{"formula": "Ga2AlP3", "sg": "Cm", "xc": "HSE06@PBE", "computed band gap [eV]": 2.3}